DFT results

When Na4Li2MnCl8 (I4/mmm) is calculated with RPBE (remark: doubtful: it includes the strain energy of another functional's geometry), the energy of mixing from Na6MnCl8 and Li6MnCl8 in the Fm-3m structure is 21.82 meV/atom.